The reaction O-Cu(hfac)* + H2O → O-Cu(OH)* + Hhfac (co-reactant's ligand exchange; following O-H* + Cu(hfac)2 → O-Cu(hfac)* + Hhfac; the grafted Cu is bonded to one O of the surface) on hydroxylated α-cristobalite SiO2(101) with 4.9 single silanols per nm² (1.63 nm² surface cell) was studied in transition-state theory on RPBE//r²SCAN+rVV10 (remark: r2SCAN+rVV10 missed its lab check on barriers; a higher saddle may lie on the way), where its log10[k(300 °C)/s⁻¹], starting from the adsorbed state equals 2.6 and its log10[k(400 °C)/s⁻¹], starting from the adsorbed state equals 4.2.

Within transition-state theory on HSE06-D3(BJ)//r²SCAN+rVV10, the reaction N-H* + LaCp3 → N-La(C5H5)2* + CpH (first ligand exchange) on β-Si3N4(0001) with 6.0 NH2 and 6.0 NH per nm² (1.50 nm² cell) (remark: r2SCAN+rVV10 missed its lab check on barriers; the products lie above the transition state) is found to have a base-10 log of the elementary-step rate constant, in s⁻¹, from the adsorbed initial state at 100 °C of -6.3, a base-10 log of the elementary-step rate constant, in s⁻¹, from the adsorbed initial state at 200 °C of -2.0, a base-10 log of the elementary-step rate constant, in s⁻¹, from the adsorbed initial state at 300 °C of 0.7 and a base-10 log of the elementary-step rate constant, in s⁻¹, from the adsorbed initial state at 400 °C of 2.7.